rev-vdW-DF2//r2SCAN+rVV10 predicts that the etch reaction SrF2(s) + 2 Hacac(g) → Sr(acac)2(g) + 2 HF(g) of SrF₂ (bulk) (Fm-3m) (remark: only r2SCAN+rVV10 has a lab check's verdict) has a net reaction energy per atom removed of 3.38 eV.